Computed values

SrSe2 (I4/mmm) was studied in r²SCAN, where its mh* (harmonic average over directions) equals 0.723 m0.
Zr₃HfC₂N₂ (No. 65) (superlattice with a 1 + 1 repeat) was studied in MACE-MPA-0 (machine-learned potential), where its mean atomic volume equals 12.4 Å^3/atom.